First-principles data

MS0 gives a Pt atom occupying a B lattice site in AgBC4N4 (space group P-43m) (site fraction 1/4) (remark: doubtful: it includes the strain energy of another functional's geometry) a substitutional energy of 3.12 eV.
HSEsol predicts that the (100) face of cesium gold hydride Cs2AuH5 (space group I4mm) (12.4 Å thick film) has a valence band maximum below the vacuum level of 3.64 eV.
r²SCAN predicts that neutral Pt on the Ir site (5-fold site) in zirconium iridium platinum silicide Zr2Ir3PtSi4 (space group P-4m2) (30-atom host supercell) has a density of states within about 0.4 eV of the Fermi energy of 0.347 states/eV per atom.
r²SCAN gives a neutral Ni-site vacancy in Lu-Ni-Cd compound LuNi4Cd (space group F-43m) (24-atom host supercell) a density of states within about 0.4 eV of the Fermi energy of 0.845 states/eV per atom.
HSE06 predicts that a Cu atom occupying a Nb lattice site in A15 Nb3Sn (space group Pm-3n) (site fraction 1/24) has a substitutional energy of 0.53 eV.
r²SCAN gives neutral Ti on the Fe site (site 3 of 4) in Ti-Fe-Pt compound Ti3Fe8Pt (space group P3m1) (36-atom supercell, referenced to the pure elements) (remark: doubtful) an E_f of 0.30 eV.
EAM (force field) predicts that ZrCoPt2 (space group I4/mmm) has an elastic stiffness c44 of 47.37 GPa, a Poisson's ratio (Voigt–Reuss–Hill average) of 0.407, a longitudinal sound velocity vl (polycrystalline) of 3.998 km/s, a polycrystalline transverse sound velocity of 1.585 km/s and a θD from the mean sound velocity of 213.3 K.
HSE06 predicts that Ba4PI5 (space group C2/m) has an a of 21.47 Å, a b of 4.926 Å, a unit-cell edge length c of 9.639 Å, a density of 4.114 g/cm3, a mean nearest-neighbour distance of 3.365 Å and a β (conventional cell) of 105.8 °.
r²SCAN predicts that GeSi9C2 (space group Pmm2) has an a of 3.602 Å, a b of 3.603 Å and a unit-cell edge length c of 15.30 Å.
BLYP+D3 predicts that a two-dimensional crystal of kermesite (Sb2OS2) (space group P-1) (2-layer) has a calculated direct band gap of 1.617 eV.
MS-PBEl gives the calcium nickel silicide CaNi4Si6 (space group I-42m) a density of states within about 0.4 eV of the Fermi energy of 0.335 states/eV per atom.
HSE06 predicts that the (010) face of HfTi2SiO8 (space group Imm2) (9.7 Å thick film) has a mean nearest-neighbour distance of 1.835 Å, a slab thickness between the outermost nuclei of 8.898 Å and a minimum distance between any two atoms of 1.732 Å.